Butanal adsorbed on a-TiO₂ with an OH site density of 4.1 sites/nm² (A = 1.46 nm², P = 10 Pa) was studied in transition-state theory on r2SCAN+rVV10 (remark: not checked against measurements; one patch of a glass that a learned potential made), where its log10 θ_eq of the intact molecule at 250 °C, neglecting reactions equals -2.7. Within transition-state theory on rev-vdW-DF2//r2SCAN+rVV10, the reaction O-Zr(C5H5)(NMe2)2* + H2O + H2O → O-Zr(C5H5)(NMe2)(OH)* + HNMe2 + H2O (co-reactant's ligand exchange; following O-H* + ZrCp(NMe2)3 → O-Zr(C5H5)(NMe2)2* + HNMe2; the grafted Zr is bonded to one O of the surface) on α-cristobalite SiO2(101) with 4.9 single silanols per nm² (1.63 nm² cell) (remark: r2SCAN+rVV10 missed its lab check on barriers; a higher saddle may lie on the way; the products lie above the transition state) is found to have a log₁₀ of the first-order rate constant for reaction from the adsorbed state, in s⁻¹, at 100 °C of 5.1, a log₁₀ of the first-order rate constant for reaction from the adsorbed state, in s⁻¹, at 200 °C of 6.8, a log₁₀ of the first-order rate constant for reaction from the adsorbed state, in s⁻¹, at 300 °C of 7.9 and a log₁₀ of the first-order rate constant for reaction from the adsorbed state, in s⁻¹, at 400 °C of 8.7.